First-principles data

formula; symmetry; functional; result
YMnCoC2; I-4m2; DFT (r2SCAN); "Re(ε) at 633 nm 1.1; imaginary part of the dielectric function at 633 nm 17"
corkite (PbFe3(PO4)(SO4)(OH)6); -; r2SCAN+U; "V_zz at the S nucleus -1.35 ×10²¹ V/m²; EFG asymmetry parameter η at the S site 0.06; size of the S NMR quadrupolar coupling C_Q 2.27 MHz; highest NQR transition frequency for S 1.14 MHz"
NdBC; P2_12_12_1; DFT (r2SCAN); "B–C nearest-neighbor distance 1.46 Å; Nd–C nearest-neighbor distance 2.54 Å"
Cs3PdAu2Br9; P-3m1; r2SCAN+rVV10; "absorption cross section per unit volume of a small sphere in water from 400 to 700 nm 25 μm²/μm³; absorption cross section per unit volume of a small sphere in water from 700 to 1350 nm 31 μm²/μm³"
SrIrAl2; R-3m; DFT (r2SCAN); bulk modulus 76 GPa
CrPd2Au6; C2/m; DFT (r2SCAN); single-crystal elastic constant C46 -0.7 GPa
NbPd2Al3; P4/mmm; DFT (r2SCAN); "bare plasma frequency ω_pl 4.97 eV; RMS Fermi velocity 7.08 ×10⁵ m/s; λ × ρ_0 14.6 ×10⁻¹⁶ Ω m²; min. plasma freq. 4.85 eV; highest plasma frequency ω_p in any direction 5.21 eV; resistivity–mean free path product along the best axis 13.6 ×10⁻¹⁶ Ω m²"
KTi6S8; P-3; DFT (r2SCAN); "wavelength of the dip in reflectivity 520 nm; reflectance R(λ_dip) 31 %"